Simulation summary

Task: estimate the r2SCAN meta-GGA result for ordered Hf$_{0.25}$Ti$_{0.75}$Se$_2$ (space group P1).
Answer: mean distance from Ti to its 7 nearest neighbours 2.643 Å